Calculated properties

Within transition-state theory on HSE06-D3(BJ)//r2SCAN+rVV10, the reaction Ge-H* + PCl3 → Ge-Cl* + PHCl2 on 2×1-reconstructed Ge(100) with both atoms of each dimer terminated by one H apiece (1.28 nm² cell, gas at 10 Pa) (remark: r2SCAN+rVV10 missed its lab check on sticking probabilities) is found to have an Arrhenius activation energy of the reaction from the adsorbed state at 250 °C of 1.20 eV, a decadic logarithm of the rate coefficient in s⁻¹ for reaction out of the adsorbed state at 250 °C of 1.2, a lg(k_rev/s⁻¹), T = 250 °C of -3.7 and a log10 of the reaction probability at 250 °C of -11.5.
Within transition-state theory on rev-vdW-DF2//r2SCAN+rVV10, the reaction N-H* + RuCpEt(CO)2 → N-RuEt(CO)2* + CpH (RuCpEt(CO)2 = dicarbonyl(cyclopentadienyl)(ethyl)ruthenium) at a full inhibitor layer of acetylacetone (enol) (bound by Hacac + NH2* → C5H7O2* + NH3; 3.4 per nm²), less one molecule per cell, on amorphous Si3N4 with 4.3 NH2 and 4.3 NH per nm² (1.16 nm² cell, gas at 10 Pa) (remark: not checked against measurements; an unconfirmed saddle; its edge-sharing tetrahedra may be unusually reactive; one patch of a glass that a learned potential made; the slab has a lower form; with estimated vibrations) is found to have an Arrhenius activation energy of the reaction from the adsorbed state at 250 °C of 2.54 eV, a decadic logarithm of the rate coefficient in s⁻¹ for reaction out of the adsorbed state at 250 °C of -12.1, a lg(k_rev/s⁻¹), T = 250 °C of 9.9 and a log10 of the reaction probability at 250 °C of -23.6.
Within transition-state theory on rev-vdW-DF2//r2SCAN+rVV10, the reaction Si-H* + AcOH → Si-OAc* + H2 (AcOH = acetic acid) on 2×1-reconstructed Si(100) with both atoms of each dimer terminated by one H apiece (1.18 nm² cell, gas at 10 Pa) (remark: this method missed its lab check on sticking probabilities) is found to have an Arrhenius activation energy of the reaction from the adsorbed state at 250 °C of 0.93 eV, a decadic logarithm of the rate coefficient in s⁻¹ for reaction out of the adsorbed state at 250 °C of 2.9, a lg(k_rev/s⁻¹), T = 250 °C of -4.5 and a log10 of the reaction probability at 250 °C of -10.9.
The reaction O-H* + RuO4 → O-RuO3(OH)* on amorphous SiO2 with 4.1 OH per 100 Å² of surface (1.45 nm² cell, gas at 10 Pa) was studied in transition-state theory on optB88-vdW//r2SCAN+rVV10 (remark: r2SCAN+rVV10 missed its lab check on sticking probabilities; one patch of a glass that a learned potential made; the slab has a lower form), where its Arrhenius activation energy of the reaction from the adsorbed state at 250 °C equals 1.09 eV, its decadic logarithm of the rate coefficient in s⁻¹ for reaction out of the adsorbed state at 250 °C equals 0.5, its lg(k_rev/s⁻¹), T = 250 °C equals 12.1 and its base-10 logarithm of the per-site forward rate in s⁻¹ at 250 °C, assuming no reverse reaction equals -4.8.
The reaction MoO2Cl2 → MoOCl2* + O* at a full inhibitor layer of thiophene (bound by thiophene → C4H4S*; 2.6 per nm²) on bare Mo(110) (1.54 nm² cell, gas at 10 Pa) was studied in transition-state theory on rev-vdW-DF2//r2SCAN+rVV10 (remark: not checked against measurements; with estimated vibrations), where its Arrhenius activation energy of the reaction from the adsorbed state at 400 °C equals 0.84 eV, its decadic logarithm of the rate coefficient in s⁻¹ for reaction out of the adsorbed state at 400 °C equals 6.9, its lg(k_rev/s⁻¹), T = 400 °C equals 12.6 and its base-10 logarithm of the per-site forward rate in s⁻¹ at 400 °C, assuming no reverse reaction equals 4.2.
The reaction O-H* + MoO2Cl2 → O-MoO2Cl* + HCl at a full inhibitor layer of (dimethylamino)trimethylsilane (bound by SiMe3(NMe2) + H* → SiC3H9* + C2H7N; 2.7 per nm²) on Mo native oxide, modeled as a-MoO3 with 4.1 OH/nm² (1.46 nm² cell, gas at 10 Pa) was studied in transition-state theory on r2SCAN+rVV10 (remark: not checked against measurements; a surface atom is drawn up, over an unknown barrier; from a constrained structure, not a true saddle; one patch of a glass that a learned potential made; the products lie above the transition state; with estimated vibrations), where its Arrhenius activation energy of the reaction from the adsorbed state at 400 °C equals 0.32 eV, its log10 of the pre-exponential factor for the reaction from the adsorbed state in s⁻¹ at 400 °C equals 13.2, its decadic logarithm of the rate coefficient in s⁻¹ for reaction out of the adsorbed state at 400 °C equals 10.8 and its log10 of the reaction probability at 400 °C equals -3.7.
Within transition-state theory on rev-vdW-DF2//r2SCAN+rVV10, the reaction [C5H7O2]* + HfCpCl3 → Cl* + [C5H7O2]Hf(C5H5)Cl2* (HfCpCl3 = trichloro(cyclopentadienyl)hafnium) at a full inhibitor layer of acetylacetone (enol) (bound by Hacac → C5H7O2* + ½ H2; 2.7 per nm²) on bare (110) face of tungsten (1.48 nm² cell, gas at 10 Pa) (remark: not checked against measurements; from a constrained structure, not a true saddle; with estimated vibrations) is found to have an Arrhenius activation energy of the reaction from the adsorbed state at 250 °C of 1.94 eV, a decadic logarithm of the rate coefficient in s⁻¹ for reaction out of the adsorbed state at 250 °C of -6.5, a lg(k_rev/s⁻¹), T = 250 °C of 0.5 and a base-10 logarithm of the per-site forward rate in s⁻¹ at 250 °C, assuming no reverse reaction of -16.7.
The reaction Hf(NMe2)4 → C8H23HfN4* + H* (by C-H scission; Hf(NMe2)4 = tetrakis(dimethylamido)hafnium) at a full inhibitor layer of aniline (bound by aniline → C6H6N* + ½ H2; 1.9 per nm²), less one molecule per cell, on bare (0001) face of ruthenium (1.57 nm² cell, gas at 10 Pa) was studied in transition-state theory on rev-vdW-DF2//r2SCAN+rVV10 (remark: not checked against measurements; with estimated vibrations), where its Arrhenius activation energy of the reaction from the adsorbed state at 250 °C equals 0.45 eV, its decadic logarithm of the rate coefficient in s⁻¹ for reaction out of the adsorbed state at 250 °C equals 8.7, its lg(k_rev/s⁻¹), T = 250 °C equals 3.2 and its log10 of the reaction probability at 250 °C equals 0.0.
Within transition-state theory on rev-vdW-DF2//r2SCAN+rVV10, the reaction RuCp2 → C10H9Ru* + H* (by C-H scission; RuCp2 = bis(cyclopentadienyl)ruthenium) at a full inhibitor layer of butylphosphonic acid (bound by BuPO3H2 → PC4H10O3* + ½ H2; 5.4 per nm²) on bare (111) face of copper (1.48 nm² cell, gas at 10 Pa) (remark: not checked against measurements; a surface atom is drawn up, over an unknown barrier; an inhibitor lifts off the surface, over an unknown barrier; from a constrained structure, not a true saddle; includes a rearrangement of the surface; the inhibitors move aside, over an unknown barrier; with estimated vibrations) is found to have an Arrhenius activation energy of the reaction from the adsorbed state at 250 °C of 3.64 eV, a decadic logarithm of the rate coefficient in s⁻¹ for reaction out of the adsorbed state at 250 °C of -22.3 and a log10 of the reaction probability at 250 °C of -36.0.
The reaction C4H12NOSi* + H2O → C4H13NOSi + OH* at a full inhibitor layer of bis(dimethylamino)dimethylsilane (bound by SiMe2(NMe2)2 + H* → SiC4H12N* + C2H7N; 1.7 per nm²) on amorphous HfO2 with 6.7 OH per 100 Å² of surface (1.19 nm² cell, gas at 10 Pa) was studied in transition-state theory on optB88-vdW//r2SCAN+rVV10 (remark: r2SCAN+rVV10 missed its lab check on layers' densities and losses; one patch of a glass that a learned potential made), where its Arrhenius activation energy of the reaction from the adsorbed state at 250 °C equals 0.47 eV, its decadic logarithm of the rate coefficient in s⁻¹ for reaction out of the adsorbed state at 250 °C equals 7.3, its lg(k_rev/s⁻¹), T = 250 °C equals 13.0, its Arrhenius activation energy of the gaseous product's desorption step, 250 °C equals 1.14 eV, its lg(k_des/s⁻¹) for gaseous product desorption, T = 250 °C equals 8.2 and its log10 of the reaction probability at 250 °C equals -8.0.
Within transition-state theory on r2SCAN+rVV10, the reaction O-H* + RuCpEt(CO)2 → O-Ru(C5H5)(CO)2* + C2H6 (RuCpEt(CO)2 = dicarbonyl(cyclopentadienyl)(ethyl)ruthenium) on amorphous Ta2O5 with 4.7 OH per 100 Å² of surface (1.27 nm² cell, gas at 10 Pa) (remark: this method missed its lab check on sticking probabilities; one patch of a glass that a learned potential made; the slab has a lower form) is found to have an Arrhenius activation energy of the reaction from the adsorbed state at 250 °C of 1.02 eV, a log10 of the pre-exponential factor for the reaction from the adsorbed state in s⁻¹ at 250 °C of 12.5, a decadic logarithm of the rate coefficient in s⁻¹ for reaction out of the adsorbed state at 250 °C of 2.7, a lg(k_rev/s⁻¹), T = 250 °C of -2.6 and a log10 of the reaction probability at 250 °C of -5.6.
Within transition-state theory on rev-vdW-DF2//r2SCAN+rVV10, the reaction O-H* + WF6 → O-WF5* + HF at a full inhibitor layer of acetic acid (bound by AcOH + OH* → C2H3O2* + H2O; 5.4 per nm²) on amorphous Al2O3 with 7.2 OH per 100 Å² of surface (1.11 nm² cell, gas at 10 Pa) (remark: not checked against measurements; an unconfirmed saddle; one patch of a glass that a learned potential made; the reference layer relaxed to a lower form; the slab has a lower form; with estimated vibrations) is found to have an Arrhenius activation energy of the reaction from the adsorbed state at 400 °C of 2.57 eV, a decadic logarithm of the rate coefficient in s⁻¹ for reaction out of the adsorbed state at 400 °C of -6.0 and a log10 of the reaction probability at 400 °C of -22.4.
Within transition-state theory on r2SCAN+rVV10, the reaction [C4H9S]* + ZrCl4 → Cl* + [C4H9S]ZrCl3 at a full inhibitor layer of butanethiol (bound by BuSH → C4H9S* + ½ H2; 5.6 per nm²) on clean TiN(100) (1.78 nm² cell, gas at 10 Pa) (remark: not checked against measurements; from a constrained structure, not a true saddle; the reference layer relaxed to a lower form; the top may be a constrained point on the way into the layer; with estimated vibrations) is found to have an Arrhenius activation energy of the reaction from the adsorbed state at 250 °C of 2.67 eV, a log10 of the pre-exponential factor for the reaction from the adsorbed state in s⁻¹ at 250 °C of 12.2, a decadic logarithm of the rate coefficient in s⁻¹ for reaction out of the adsorbed state at 250 °C of -13.6 and a log10 of the reaction probability at 250 °C of -27.8.
Within transition-state theory on optB88-vdW//r2SCAN+rVV10, the reaction [C2H3O2]* + MoCl5 → Cl* + [C2H3O2]MoCl4* at a full inhibitor layer of acetic acid (bound by AcOH → C2H3O2* + ½ H2; 7.2 per nm²), less one molecule per cell, on bare (111) face of platinum (1.67 nm² cell, gas at 10 Pa) (remark: not checked against measurements; each molecule is taken to wait as the bound ion; the adsorbed precursor is ionized, so this holds only at about one per cell; with estimated vibrations) is found to have an Arrhenius activation energy of the reaction from the adsorbed state at 400 °C of 0.85 eV, a decadic logarithm of the rate coefficient in s⁻¹ for reaction out of the adsorbed state at 400 °C of 5.5 and a base-10 logarithm of the per-site forward rate in s⁻¹ at 400 °C, assuming no reverse reaction of 2.6.
Within transition-state theory on r2SCAN+rVV10, the reaction O-H* + MoCp2H2 → O-MoH(C5H5)2* + H2 (MoCp2H2 = bis(cyclopentadienyl)dihydridomolybdenum) on amorphous TiO2 with 4.1 OH per 100 Å² of surface (1.46 nm² cell, gas at 10 Pa) (remark: this method missed its lab check on sticking probabilities; one patch of a glass that a learned potential made) is found to have an Arrhenius activation energy of the reaction from the adsorbed state at 250 °C of 1.37 eV, a log10 of the pre-exponential factor for the reaction from the adsorbed state in s⁻¹ at 250 °C of 13.7, a decadic logarithm of the rate coefficient in s⁻¹ for reaction out of the adsorbed state at 250 °C of 0.5, a lg(k_rev/s⁻¹), T = 250 °C of 5.8 and a log10 of the reaction probability at 250 °C of -5.1.